DFT results

NH2/NH-terminated β-Si3N4(0001) (6.0 and 6.0 nm⁻², respectively), reaction N-H* + SiH3Me → N-SiH2Me* + H2 (first ligand exchange), 1.50 nm² cell by HSE06-D3(BJ)//r2SCAN+rVV10 (remark: r2SCAN+rVV10 missed its lab check on barriers) → activation energy from the adsorbed state 1.43 eV, ΔE‡ relative to separated reactants 1.07 eV, reverse activation barrier E_a,r with respect to the adsorbed products 1.82 eV, overall barrier for reaction and desorption, taken as the largest uphill energy difference from any earlier to any later state 1.43 eV
MgSiO3 in non-crystalline form, reaction Mg-O + NH3 → Mg-NH2 + H-O of one molecule with one Mg-O bond, at the bond with the lowest transition state found by r2SCAN+rVV10 (remark: barely checked against measurements; a learned potential made the glass; probably about 0.2 eV too low, to judge by coupled cluster on molecules; the search is unsure in glasses with a metal; the attacked bond doesn't fully break; includes the molecule's move from another atom, where it may react more easily) → barrier to reaction from the molecule's energetically most favourable state beside the bond 1.20 eV
α-cristobalite SiO2(101) with 4.9 NH2 per 100 Å², etch step (*O)3Si(NH2) + HF(g) + HF(g) → (*O)3SiF + HF(g) + NH3(g) (HF replacing NH2, with a second HF as the proton's relay), 1.63 nm² cell by HSE06-D3(BJ)//r2SCAN+rVV10 (remark: r2SCAN+rVV10 missed its lab check on barriers; the surface is metastable, as it has a lower form) → activation energy from the adsorbed state 0.69 eV, E(TS) − E(separated reactants) -0.71 eV, reverse activation barrier with respect to the adsorbed final state 0.71 eV, overall reaction barrier, taken as the greatest climb from any state to a later one on the energy profile including desorption 0.80 eV
2×1-reconstructed Si(001) with all other surface sites terminated by Cl, reaction F* + H* → HF(g) (recombinative desorption) at the two atoms of one dimer (Ge-F and Ge-H), 2.36 nm² cell by HSE06-D3(BJ)//r2SCAN+rVV10 with a ωB97M-V cluster correction (remark: r2SCAN+rVV10 missed its lab check on barriers) → energy barrier 1.96 eV, reverse activation barrier E_a,r with respect to the adsorbed products 0.57 eV
InSb(110) clean surface, reaction GaCl3(g) → GaCl2* + Cl* (dissociative adsorption; GaCl2 goes to the Sb atom and Cl to the In atom) at two bonded surface atoms (bare In and bare Sb), 1.80 nm² cell by r2SCAN+rVV10 (remark: this method missed its lab check on barriers) → activation energy from the adsorbed state 0.89 eV, apparent activation energy (TS relative to the separated reactants) -1.17 eV, activation energy of the reverse reaction 0.44 eV
non-crystalline Ta2O5 with 4.7 surface OH per nm², reaction O-Ti(NMe2)3* + H2O → O-Ti(NMe2)2(OH)* + HNMe2 (co-reactant's ligand exchange; following O-H* + Ti(NMe2)4 → O-Ti(NMe2)3* + HNMe2; the grafted Ti is bonded to two O and one OH of the surface), 1.27 nm² cell by r2SCAN+rVV10 (remark: this method missed its lab check on barriers; a barrierless path may exist; a higher saddle may lie on the way; a lower path may exist; one patch of a glass that a learned potential made; other bonds change too) → activation energy from the adsorbed state 0.56 eV, apparent activation energy (TS relative to the separated reactants) -0.32 eV, E_b,rev referenced to the adsorbed products 0.75 eV
Ge(100)-(2×1), with one SH and one H on each dimer, and every SH on the same side of the row, etch step (*Ge)2(*GeH)Ge(SH) + HF(g) → (*Ge)(*GeH)GeF(SH) + *GeH (HF breaking the Ge-Ge back bond), at a site where one Ge atom starts bonded to S at 2.26, Ge at 2.45, Ge at 2.46, Ge at 2.50 Å, 1.28 nm² cell by ωB97M-V//r2SCAN+rVV10 (remark: r2SCAN+rVV10 missed its lab check on barriers; a lower path may exist) → activation energy from the adsorbed state 2.14 eV, energy of the transition state relative to the isolated reactants 1.68 eV, activation energy of the reverse reaction 1.23 eV
NH2/H-terminated Si(100)-(2×1) (one of each per dimer, all NH2 on one side of the row), etch step (*Si)2(*SiH)Si(NH2) + HBr(g) → (*Si)2SiBr(NH2) + *SiH2 (HBr breaking the Si-Si dimer bond), 1.18 nm² cell by rev-vdW-DF2//r2SCAN+rVV10 (remark: r2SCAN+rVV10 missed its lab check on barriers; a higher saddle may lie on the way; a proton is already shared or passed in the adsorbed state) → activation energy from the adsorbed state 1.35 eV